Simulation summary

According to DFT-LDA, rutile TiO2 with 1 Ti replaced by Al and 1 O by F in a supercell of 8 formula units (fully strained (110) epilayer on MoO2, lowest-energy configuration sampled, SG P1, axes as in ideal rutile, a ≤ b) (remark: not checked against measurements; the cell is polar, so this may be a frozen ferroelectric's response; undoped rutile TiO2 comes out much too soft; includes local shifts around the defects) has a point-charge polarization with formal ionic charges of 10.3 μC/cm2.
According to r2SCAN+rVV10, a rutile TiO2 supercell (8 formula units) with 1 Ce substituting for Ti (stress-free, space group Cm, the ideal rutile cell's axes a ≤ b) (remark: not checked against measurements; functionals disagree on how polar it is; the cell is polar, so this may be a frozen ferroelectric's response; its symmetry isn't settled; undoped rutile TiO2 comes out much too soft; includes local shifts around the defects) has a point-charge polarization with formal ionic charges of 6.7 μC/cm2.
According to GGA-PBEsol, perovskite (BaTiO3)_8 containing 5 substitutional Hf at Ti positions (one quasi-random cell, stress-free, space group Amm2, pseudocubic axes a ≤ b ≤ c) (remark: not checked against measurements; the cell is polar, so this may be a frozen ferroelectric's response; its symmetry isn't settled; includes local shifts around the defects) has a point-charge polarization with formal ionic charges of 10.2 μC/cm2.
At the DFT-LDA level, a SrTiO3/SrHfO3 superlattice (perovskite structure, (001) orientation) (1 and 1 cation planes in turn, stress-free, space group Pc, pseudocubic axes a ≤ b) (remark: not checked against measurements; the cell is polar, so this may be a frozen ferroelectric's response; its symmetry isn't settled; omits the quantum motion that keeps real SrTiO3 non-polar) shows a point-charge polarization with formal ionic charges of 11.6 μC/cm2.
At the DFT-LDA level, perovskite-type CaTiO3 in which aluminum replaces 1 of the titanium atoms and fluorine replaces 1 of the oxygen atoms in 8 formula units (most stable configuration found, fully relaxed, P1 symmetry, pseudocubic a ≤ b ≤ c) (remark: not checked against measurements; the cell is polar, so this may be a frozen ferroelectric's response; includes local shifts around the defects) shows a point-charge polarization with formal ionic charges of 4.0 μC/cm2.
According to r2SCAN+rVV10, perovskite-type SrTiO3 ((110) thin film at a biaxial misfit strain of -0.5%, Cm symmetry, a ≤ b in pseudocubic notation) (remark: not checked against measurements; functionals disagree on whether it's polar; the cell is polar, so this may be a frozen ferroelectric's response; its symmetry isn't settled; omits the quantum motion that keeps real SrTiO3 non-polar) has a point-charge polarization with formal ionic charges of 4.5 μC/cm2.
At the GGA-PBEsol level, anatase TiO2 with 1 Lu for Ti and 1 F for O in 8 formula units (lowest arrangement found, stress-free, space group Cmm2, the ideal anatase cell's axes a ≤ b) (remark: not checked against measurements; the cell is polar, so this may be a frozen ferroelectric's response; includes local shifts around the defects) shows a point-charge polarization with formal ionic charges of 4.6 μC/cm2.
At the GGA-PBEsol level, rutile TiO2 with 1 Zr for Ti in 8 formula units ((110) film clamped to the lattice of RuO2, space group P1, the ideal rutile cell's axes a ≤ b) (remark: not checked against measurements; functionals give different space groups; for one orientation of the dopants; the cell is polar, so this may be a frozen ferroelectric's response; undoped rutile TiO2 comes out much too soft; includes local shifts around the defects) shows a point-charge polarization with formal ionic charges of 4.9 μC/cm2.
According to r2SCAN+rVV10, perovskite-type KNbO3 (sp. gr. R3m, zero applied stress, pseudo-cubic basis with c ≥ b ≥ a) (remark: not checked against measurements; the cell is polar, so this may be a frozen ferroelectric's response; one mode may be slightly unstable) has a point-charge polarization with formal ionic charges of 25.5 μC/cm2.
At the DFT-LDA level, Al-doped rutile TiO2 with 2 Al replacing Ti and 1 O vacancy per 16 formula units (lowest arrangement found, (101) film at 0% biaxial strain, space group Fmm2, the ideal rutile cell's axes) (remark: not checked against measurements; functionals give different space groups; for one orientation of the dopants; the cell is polar, so this may be a frozen ferroelectric's response; undoped rutile TiO2 comes out much too soft; includes local shifts around the defects) shows a point-charge polarization with formal ionic charges of 7.9 μC/cm2.
At the DFT-LDA level, perovskite CaTiO3 with 1 Ga for Ti and 1 F for O in 8 formula units (lowest arrangement found, stress-free, space group P1, pseudocubic axes a ≤ b ≤ c) (remark: not checked against measurements; functionals disagree on how polar it is; the cell is polar, so this may be a frozen ferroelectric's response; includes local shifts around the defects) shows a point-charge polarization with formal ionic charges of 3.0 μC/cm2.
According to r2SCAN+rVV10, a (001) superlattice of perovskite SrTiO3 and BaZrO3 (1 and 1 cation planes in turn, stress-free, space group Pc, pseudocubic axes a ≤ b) (remark: not checked against measurements; the cell is polar, so this may be a frozen ferroelectric's response; omits the quantum motion that keeps real SrTiO3 non-polar) has a point-charge polarization with formal ionic charges of 17.2 μC/cm2.